With WC, we obtain for GaLuO₃ (space group R3m) a calculated band gap of 1.30 eV. With TPSS, we obtain for Cr₂Rh₃ (space group I4/mmm) (applied [110]–[001] shear of +4.5%) a calculated band gap of 0.00 eV. With rev-vdW-DF2, we obtain for Po3P2 (space group R-3m) a calculated band gap of 0.00 eV. Calculations on NaLiZnTe₂ (space group P3m1) with HSE06 yield a calculated band gap of 1.77 eV. With LDA, we obtain for Nb₆Mo (space group R-3) a calculated band gap of 0.00 eV. With r2SCAN, we obtain for Ir₂Cu₂Al₃ (space group I4mm) (in the Co₂Cu₂Al₃ lattice) a calculated band gap of 0.00 eV. With r2SCAN, we obtain for RhCo₅Ni₄ (space group P3m1) a calculated band gap of 0.00 eV. Calculations on Sn2MnTe4 (space group C2/m) (spins parallel) with N12-SX yield a calculated band gap of 0.00 eV. Calculations on PbGe6S2Se5 (space group C2/m) with PBEsol yield a calculated band gap of 0.00 eV. With HSE06+D3, we obtain for LaFI₂ (space group R3m) a calculated band gap of 3.77 eV. With PBEsol+DMFT, we obtain for Hf₃RuC₂N₂ (space group R-3m) (in the Hf₃TaC₂N₂ lattice) a calculated band gap of 0.00 eV. With mBEEF, we obtain for Pb₆S₅Se (space group C2/m) (+0.8% uniaxial deformation along [100]) a calculated band gap of 0.77 eV.